## AlN [P42/mnm], -1% biaxial strain in the (110) plane
PBEsol results
lowest optical phonon at the zone centre (negative if imaginary): 138.4 cm⁻¹
mean lattice thermal conductivity at 300 K: 223.3 W/(m K)
lattice thermal conductivity across the c axis at 300 K: 193.4 W/(m K)
lattice thermal conductivity along the c axis at 300 K: 283.0 W/(m K)
mean lattice thermal conductivity at 300 K with a single isotope of each element: 223.5 W/(m K)
experiment: unstrained AlN (2H, P63mc): thermal conductivity = 2.85 W/(cm K), or 285 W/(m K); unstrained AlN (P63mc): thermal conductivity = 285 W/(m K) (300 K); unstrained AlN (phase not stated): thermal conductivity = 185 W/(m K) (ceramic, sintered with 5% YF3, yttrium aluminate second phase)

## HfTaW2Mo4 [No. 123]
AM05 results
density of states within about 0.2 eV of the Fermi level: 0.565 states/eV per atom